We ran r2SCAN+rVV10 on Li4ZnFeO4 (space group P-3m1) (1 + 1 superlattice) and found that its DOS within ~0.4 eV of EF is 0.151 states/eV per atom, its spin polarization near EF is -100 % and its maximum local spin moment is 3.624 μ_B.

When an isolated sheet of GeSb2Te4 is calculated with TPSS (remark: doubtful: it includes the strain energy of another functional's geometry), the enthalpy of formation is -0.11 eV/atom.

We ran GGA-PBEsol on V2TaTiC4 (space group P2/c, No. 13) (2 + 2 superlattice) (remark: doubtful: the average over energy may be far from the value at the Fermi level itself, and can even change the other way) and found that its DOS within ~0.4 eV of EF is 0.421 states/eV per atom.

When an isolated sheet of SnSb2Te4 (two layers, turned 180°, Te over Te) is calculated with GGA-PBE, the ionisation energy is 4.81 eV.